Simulation summary

According to r²SCAN, Co5LaGe3 (space group Cmcm, no. 63) has a CIELAB chroma of 5, a L* value of 77, a color coordinate a* of 0.00, a CIE b* of 5, a minimum principal-axis plasma energy ħω_p,min of 1.21 eV and an intermediate-to-maximum principal plasma frequency ratio of 0.93. At the r²SCAN level, PbCoGe (space group F-43m, no. 216) shows a CIELAB chroma of 4, a L* value of 80, a color coordinate a* of 3, a CIE b* of 2, a minimum principal-axis plasma energy ħω_p,min of 3.12 eV and an intermediate-to-maximum principal plasma frequency ratio of 1. According to r²SCAN, U2BiN2 (space group I4/mmm, no. 139) has a CIELAB chroma of 4, a L* value of 72.8, a color coordinate a* of -4, a CIE b* of 2, a minimum principal-axis plasma energy ħω_p,min of 1.19 eV and an intermediate-to-maximum principal plasma frequency ratio of 0.99. At the r²SCAN level, A15 Cr3Si shows a CIELAB chroma of 0.0, a L* value of 83, a color coordinate a* of 0.00, a CIE b* of 0.0, a minimum principal-axis plasma energy ħω_p,min of 4.16 eV and an intermediate-to-maximum principal plasma frequency ratio of 0.97. At the r²SCAN level, AlV2B6 (space group P6/mmm, no. 191) shows a CIELAB chroma of 6, a L* value of 80, a color coordinate a* of -5, a CIE b* of 3, a minimum principal-axis plasma energy ħω_p,min of 3.91 eV and a solar absorptivity of a planar surface of 41 %. At the r2SCAN+D4 level, TiSBr (space group Pmmn, no. 59) shows a CIELAB chroma of 5, a L* value of 56, a color coordinate a* of -3, a CIE b* of -4, a minimum principal-axis plasma energy ħω_p,min of 0.16 eV and an intermediate-to-maximum principal plasma frequency ratio of 0.38. At the r²SCAN level, NiCoSi (space group Pnma, no. 62) shows a CIELAB chroma of 5, a L* value of 77, a color coordinate a* of -1, a CIE b* of 5, a minimum principal-axis plasma energy ħω_p,min of 1.52 eV and an intermediate-to-maximum principal plasma frequency ratio of 0.85. At the r²SCAN level, Mn2B3 (space group Cmcm, no. 63) shows a CIELAB chroma of 4, a L* value of 77, a color coordinate a* of 1, a CIE b* of 4, a minimum principal-axis plasma energy ħω_p,min of 2.43 eV and an intermediate-to-maximum principal plasma frequency ratio of 0.94. According to r²SCAN, Fe3Tc2Si (space group I4_1/amd, no. 141) has a CIELAB chroma of 1, a L* value of 81.9, a color coordinate a* of 0.00, a CIE b* of 1, a minimum principal-axis plasma energy ħω_p,min of 1.74 eV and an intermediate-to-maximum principal plasma frequency ratio of 0.68.